Simulation summary

| Crystal | Symmetry | Theory | Remark | ΔEf [eV/atom] |
|---|---|---|---|---|
| CoPt5Si3 | I-4m2 | PBEsol | - | -0.7 |
| lithium silver carbide (LiAgC₂) | P-6m2 | r²SCAN | - | 0.3 |
| GaMnNO | Pca2₁ | r²SCAN | not the ground state | -1.2 |
| CdGaPSe | R3m | RPA@r²SCAN | - | -0.5 |
| Ni2InCuSn4 | P-3m1 | r²SCAN | - | -0.1 |
| ordered In₀.₂Al₀.₈N | Imm2 | PBEsol | - | -1.2 |
| hafnium titanium nickel antimonide (Hf₂Ti₄NiSb) | Pm | r²SCAN | - | -0.2 |
| GaCaNO | Pca2₁ | r²SCAN | - | -1.8 |